We ran DFT-PBE on ZrSnSe4 (No. 74) and found that its density of states within about 0.4 eV of the Fermi energy is 0.278 states/eV per atom. We ran DFT (LDA) on Sn5Cu3O8 (No. 99) and found that its density of states within about 0.4 eV of the Fermi energy is 0.361 states/eV per atom. We ran DFT-PBEsol on HfCo3 (No. 166) and found that its density of states within about 0.4 eV of the Fermi energy is 1.347 states/eV per atom, its electron spin polarization in an energy window around EF is -57.94 % and its maximum atom-resolved spin moment is 1.072 μ_B. When PdNiAuZn (No. 131) is calculated with DFT-PBEsol (remark: doubtful: the cells may differ in a second way, such as a distortion that only some of them made, so their differences needn't come from the stated change), the density of states within about 0.4 eV of the Fermi energy is 0.707 states/eV per atom and the total energy with respect to the F-43m-ordered phase is -21.33 meV per atom. When L10 CoPt (P4/mmm) (no spin) is calculated with DFT-PBE, the density of states within about 0.4 eV of the Fermi energy is 2.073 states/eV per atom. We ran DFT (LDA) on TiTa2NbO8 (No. 65) and found that its density of states within about 0.4 eV of the Fermi energy is 0.550 states/eV per atom. When Nb (No. 139) is calculated with DFT-PBE, the density of states within about 0.4 eV of the Fermi energy is 1.128 states/eV per atom. When Ti3Ta3Al2C4 (No. 164) is calculated with rSCAN, the density of states within about 0.4 eV of the Fermi energy is 0.294 states/eV per atom.